Computed values

When an O atom (neighbours In at 2.09 Å (which has 5 O), In at 2.16 Å (6 O), In at 2.19 Å (6 O); 3.59 Å from the defect) at an O vacancy (charge +2; the missing O was bonded to 2 In and 1 Ga; nearest metals Ga at 2.4 Å, In at 2.6 Å, Ga at 3.2 Å, In at 3.3 Å and Zn at 3.4 Å) in amorphous In-Ga-Zn oxide (In:Ga:Zn = 3:1:2) is calculated with HSE06 ΔSCF on r2SCAN geometries (remark: not checked against measurements; a learned potential made the glass; without the cell's charged background, about 0.2 eV higher per unit of positive charge), the core-level O 1s binding-energy shift (relative to its element's mean in the defect-free film) is -0.12 eV.

We ran r2SCAN+rVV10 on an unsupported (111) nanosheet comprising 8 cationic layers of orthorhombic Pca21-ZrO2 (polar axis c, with 4 H2O taken up on each face per 46 Å² cell) (remark: not checked against measurements) and found that its energy of the crystal that it was cut from relative to the bulk monoclinic (P21/c) phase is 34.8 meV per cation.

We ran r2SCAN+rVV10 on Pca2₁ Hf0.5Zr0.5O2 with 6.25% V on cation sites and 3.12% N on anion sites (stress-free, one quasi-random Hf15Zr15V2O62N2 cell) (remark: not checked against measurements) and found that its mean optical permittivity is 5.09.

When *SiI2N(C(CH3)(NCH3))(CH3) → *SiIN(C(CH3)(NCH3))(CH3) + *I on CoSi(100) (Co/Si-term.) is calculated with rev-vdW-DF2 (remark: this method missed its lab check; the saddle has no imaginary mode on a rigid slab), the activation barrier from the adsorbed reactant is 0.04 eV.

We ran r²SCAN on C in an interstitial position in zircon-type ZrSiO4 (in the lowest form on its migration path) (remark: a rival form or path lies close; an unsure charge correction; not checked against measurements) and found that its relaxation volume (charge +4, Fermi level at the valence band top) is 10.2 Å³ and its relaxation volume (charge +4, Fermi level at the conduction band bottom) is 27.8 Å³.

We ran harmonic transition-state theory on optB88-vdW//rev-vdW-DF2 on the dissociation of adsorbed HCO into adsorbed CH and O on CHC-precovered Rh(111) (4.0 CHC per nm²) (1.01 nm² cell) (remark: the same calculation in rev-vdW-DF2 missed its lab check on clean surfaces' barriers; the surface itself rearranges; the layer rearranges into a lower form than its reference; counts from the reactant's rearranged layer) and found that its log10 of the forward rate constant in s⁻¹ (200 °C) is -4.5, its log10 of the forward rate constant in s⁻¹ (300 °C) is -1.4 and its log10 of the forward rate constant in s⁻¹ (400 °C) is 0.8.

When isolated Al atom on defective free-standing ML GaSe (one V_Se, upper face) (where it lands from above) is calculated with r2SCAN+rVV10, the Bader charge of Al is 0.77 e, the Hirshfeld moment of Al is 0.56 μB, the net spin moment is 1 μB and the shortest Al-Ga distance is 2.49 Å.

We ran HSE06 ΔSCF on an In atom (bonded to 7 O at 2.20 to 2.40 Å; 4.6 Å into the amorphous In2O3 from the interface) in a stack of amorphous HfO2 on amorphous In2O3 (remark: atoms' shifts narrowly missed their lab check; one small model of the interface) and found that its core-level In 3d binding-energy shift (relative to the mean line inside the amorphous In2O3) is -0.01 eV.

When the (111)-oriented surface of orthorhombic Pca21 Hf0.5Zr0.5O2 (polar axis c, with water at a chemical potential of -1.0 eV from a free molecule's energy at 0 K, lowest termination found, mean of both sides, with H⁺ taken off on the polarization's positive face and H⁺ added on its negative one) is calculated with r2SCAN+rVV10 (remark: not checked against measurements), the water coverage is 8.8 H2O per nm².

We ran RPBE//rev-vdW-DF2 on the Al(acac)(CH3)2/Ru(10-15) adsorption complex (acac: acetylacetonate) (remark: the same calculation in rev-vdW-DF2 missed its lab check; some starts fell apart, so it may be short-lived) and found that its adsorption energy (negative if bound) is -0.27 eV and its formation energy (against Al(s), CH4(g), H2O(g) and H2(g)) is 5.52 eV.

We ran ωB97M-V//r2SCAN+rVV10 on butanethiol adsorbed on hexagonal La2O3(0001) surface with a hydroxyl density of 10.0 OH/nm² (1.20 nm² cell) (remark: not checked against measurements; includes a rearrangement of the surface; the slab has a lower form; the surface has many forms, and lower ones may exist) and found that its molecular adsorption energy (negative if bound) is -0.74 eV.

When the reaction Mo(PhEt)2 → Mo(PhEt)* + PhEt* (Mo(PhEt)2 = bis(ethylbenzene)molybdenum) at a full inhibitor layer of 3-hexyne (bound by hexyne → C6H9* + ½ H2; 3.3 per nm²) on bare molybdenum(110) (1.54 nm² cell, gas at 10 Pa) is calculated with transition-state theory on optB88-vdW//r2SCAN+rVV10 (remark: not checked against measurements; a surface atom is drawn up, over an unknown barrier; from a constrained structure, not a true saddle; its electronic state is in doubt; the inhibitors move aside, over an unknown barrier; with estimated vibrations), the log10 of the rate constant of the reaction from the adsorbed state in s⁻¹ (250 °C) is -69.8.

We ran r²SCAN on wurtzite Al0.75Sc0.25N with Hf on 8.33% of the cation sites and C on 8.33% of the anion sites (stress-free, one quasi-random Al32Sc12Hf4C4N44 cell, lowest unconstrained path found for polarization reversal in 48 formula units) (remark: not checked against measurements) and found that its switching barrier is 61.9 meV per formula unit.

When HfCl4 adsorbed on a full inhibitor layer of (dimethylamino)trimethylsilane (bound by SiMe3(NMe2) + H* → SiC3H9* + C2H7N; 2.7 per nm²), less one molecule per cell, on model native oxide of W: a-WO3, 4.1 OH nm⁻² (1.46 nm² cell) is calculated with transition-state theory on ωB97M-V//r2SCAN+rVV10 (remark: not checked against measurements; one patch of a glass that a learned potential made; with estimated vibrations), the Arrhenius activation energy of molecular desorption (250 °C) is 1.21 eV, the log10 of the rate constant of molecular desorption in s⁻¹ (150 °C) is 3.2, the log10 of the rate constant of molecular desorption in s⁻¹ (250 °C) is 6.0 and the log10 of the rate constant of molecular desorption in s⁻¹ (350 °C) is 7.8.

We ran r2SCAN + T-matrix and Boltzmann transport on a Sb substitutional on Zn in wurtzite ZnO (charge +3, no free-carrier scattering, 1e20 defects/cm³) (remark: this method missed its lab check on dopants that give free carriers; the defect's scattering is probably a little low; the change in the bonds probably reaches beyond the atoms calculated; the longest shear waves are probably too slow) and found that its mean phonon-defect scattering rate (0.5 THz) is 0.57 ns⁻¹ and its mean phonon-defect scattering rate (1 THz) is 8.9 ns⁻¹.

When the N–H complex (N(O)–H(i)) in corundum (Al2O3) (charge 0, C1 symmetry, local vibrational mode: the highest of 3, mainly a stretch of N-H) is calculated with r²SCAN, the harmonic wavenumber is 3387 cm-1, the harmonic wavenumber (D in place of the defect's H) is 2470 cm-1 and the harmonic wavenumber (¹⁵N in place of ¹⁴N at the defect's N) is 3380 cm-1.

When Ag2CaGe2 in I4/mmm (r2SCAN structure) is calculated with r²SCAN, the mean Fermi velocity is 9.34 ×10⁵ m/s.

We ran PBEsol on r2SCAN+rVV10 geometries on TiO2 in the anatase structure with Ti-site substitution of 1 Zr per 8 f.u. (stress-free, space group P-42m, the ideal anatase cell's axes a ≤ b) (remark: not checked against measurements) and found that its mean Born effective charge of O along a is -3.21 e, its mean Born effective charge of O along b is -3.21 e and its mean Born effective charge of O along c is -2.80 e.

We ran PBEsol on r2SCAN+rVV10 geometries on a shorted capacitor of polar (Pca21) Hf0.5Zr0.5O2 (001) between Ti-ended TiN(111) electrodes (8 cation planes thick, ordered alloy, rock-salt TiN strained to fit the film, abrupt single-domain model, polarization counted from cubic fluorite, with 1/2 O added for each outermost cation at its top interface) (remark: not checked against measurements; such voltages were far off in lab checks, mostly with the wrong sign) and found that its built-in voltage (top electron barrier minus bottom, at zero displacement field) is -0.13 V.

We ran LDA on the polar Pca2₁ phase of HfO2 with 6.25 cat.% Ce ((111) film at -2% biaxial strain, one quasi-random Hf30Ce2O64 cell, uniform polarization reversal through the tetragonal structure) (remark: the same calculation in r2SCAN+rVV10 missed its lab check; the tetragonal structure is distorted; real films switch at far lower fields) and found that its intrinsic coercive field from the path's steepest slope (forward) is 20.0 MV/cm and its intrinsic coercive field from the path's steepest slope (backward) is 16.3 MV/cm.

We ran r2SCAN on HSE06 geometries on the Sn–Fe complex (Sn(Si)–Fe(i)) in Si-I (charge +1, spin 3/2, about C2v symmetry, nucleus: Si with 4 Si at 2.35 to 2.39 Å and 1 Fe at 2.79 Å, 2.79 Å from the atom with the most spin) (remark: the isotropic part lacks core polarization) and found that its isotropic ²⁹Si hyperfine coupling a is -3.06 MHz and its axial ²⁹Si hyperfine coupling b (A∥ = a + 2b) is 0.96 MHz.

When an O atom (bonded to H and S; donating an H bond to O) of intact adsorbed MeSO3H on dried amorphous SiO2, with strained, exposed Si and 1.4 free OH per nm² (coverage 0.69 per nm²) is calculated with r2SCAN on r2SCAN+rVV10 geometries (remark: one small patch, and a learned potential made the glass; the surface is metastable, as it has a lower form; at best metastable, as a reacted form is lower), the Bader charge of O (ground state) is -1.35 e, the Bader charge of O (with the core hole, counting its charge) is -0.82 e and the adsorbate's gain of Bader electrons with the core hole (which overstates the charge transfer) is 0.13.

When the reaction Hf* + 4 iPrOH(g) → Hf vacancy holding 4 H + Hf(OiPr)4(g) at a top Hf atom (originally bonded to 6 O) on HfO2(-111) (monoclinic phase, bare surface) (1.31 nm² cell) is calculated with RPBE//r2SCAN+rVV10 (remark: r2SCAN+rVV10 missed its lab check on which materials etch; the last uptake includes an O atom's return to its site), the overall reaction energy per atom removed is -0.52 eV.

When lanthanum and silicon co-doped monoclinic ZrO2 (P21/c) on 12.5% and 6.25% of cation sites respectively, with 3.12% of O sites vacant for charge compensation (stress-free, one quasi-random Zr26La4Si2O62 cell) is calculated with r2SCAN+rVV10 (remark: not checked against measurements; the polar phase is strongly distorted), the energy relative to the polar Pca21 phase is 19.8 meV per formula unit.

We ran r2SCAN+rVV10//rev-vdW-DF2 on the dissociation of adsorbed SiCl3 into adsorbed SiCl2 and Cl on Co(0001) (remark: not checked against measurements) and found that its reaction energy (each species adsorbed separately) is -0.63 eV.

When an antiparallel-stacked SnSe2 bilayer (interlayer sliding, AbC AcB → AbC BaC) (at -2% biaxial strain, sites lettered from the bottom, anions in capitals) is calculated with LDA (remark: not checked against measurements), the lattice constant (fixed at the lone layer's with this strain) is 3.696 Å, the change in the electrostatic potential step (vacuum above minus below) is -56.3 mV, the switchable 2D polarization (half the magnitude of the change in the vertical dipole per area) is 0.249 pC/m, the sliding barrier is 26.00 meV per unit cell, the sliding barrier per area is 2.198 meV/Å² and the peak interlayer shear stress is 526 MPa.

When a Zn substitutional on Al in AlSb in F-43m (charge -1) is calculated with r2SCAN + T-matrix (remark: not checked against measurements; the defect's scattering is probably a little low; a weak resonance can come from the cell's size), the resonant phonon-scattering frequency is 1.6 THz.

We ran a collision-limit estimate on PBE0-D3(BJ) on the gas-phase reaction InMe2Br → InMeBr + Me (remark: not checked against measurements) and found that its log10 of an upper bound on the high-pressure rate constant in s⁻¹ (200 °C) is -9.3, its log10 of an upper bound on the high-pressure rate constant in s⁻¹ (300 °C) is -4.5 and its log10 of an upper bound on the high-pressure rate constant in s⁻¹ (400 °C) is -1.1.

When polar orthorhombic (Pca21) HfO2 with Al on 3.12% of the cation sites and F on 1.56% of the anion sites (stress-free, one quasi-random Hf31AlO63F cell) is calculated with r2SCAN+rVV10, the mean Born effective charge of Al is 3.41 e, the mean Born effective charge of Hf is 5.18 e, the mean Born effective charge of O is -2.58 e and the mean Born effective charge of F is -1.49 e.

When the reaction SiH2Cl2(g) → SiHCl2* + H* (dissociative adsorption) at the two atoms of one dimer (bare Ge and bare Ge) on otherwise H-saturated Si(001)(2×1) (2.36 nm² cell) is calculated with rev-vdW-DF2//r2SCAN+rVV10 (remark: r2SCAN+rVV10 missed its lab check on barriers), the activation barrier (from the adsorbed state) is 0.57 eV, the transition-state energy (relative to the separated reactants) is 0.17 eV, the reverse barrier is 1.78 eV and the overall barrier (largest rise from any state to a later one) is 0.57 eV.

We ran PBE0-D3(BJ)//ωB97X-D3(BJ) on the gas-phase electron-impact dissociative ionization e + GeF(NH2)3 → Ge(NH2)3⁺ + F + 2e (remark: not checked against measurements) and found that its thermochemical threshold energy at 0 K is 11.50 eV.

When gaseous MoClBr3⁻ (anion of: tribromochloromolybdenum) is calculated with ωB97M-V//ωB97X-D3(BJ), the ground-state spin multiplicity is 4.